{"formula": "ZrTiSi2Se2", "sg": "P4mm", "xc": "SOGGA", "C44 [GPa]": 96.03, "polycrystalline Poisson's ratio ν (Hill average)": 0.213, "isotropic aggregate V_P [km/s]": 6.471, "transverse wave speed c_T in a polycrystalline solid [km/s]": 3.909, "θ_D from the mean sound velocity [K]": 503.7}
{"formula": "C6H3Cl2NO2", "sg": "P2_1/m", "case": "at 6 GPa", "xc": "HSE06+D3(BJ)", "remark": "doubtful", "harmonic mean of the directional hole effective masses [m_0]": 2.724}
{"formula": "Fr4CaP2", "sg": "R-3m", "xc": "DFT-HSE06", "formation energy per atom [eV/atom]": -0.21}
{"formula": "FeCdSn5", "sg": "Ama2", "xc": "PET-OMat-S (machine-learned potential)", "formation energy per atom [eV/atom]": 0.08}